Simulation summary

| compound | symmetry | functional | remark | energy of mixing from In3Ga3P5As and In3Al3P5As in the Cm structure [meV/atom] |
|---|---|---|---|---|
| In3Al2GaP5As | P1 | WC | doubtful: it includes the strain energy of another functional's geometry | 0.969 |